PET-MAD-S 1.6 (machine-learned potential) predicts that Pb3ZrTi2O9 (Pmm2) (+2% biaxial strain in the (001) plane) has an energy relative to the unstrained cell of 6.606 meV/atom and a mean in-plane stress, positive in tension of 4.010 GPa.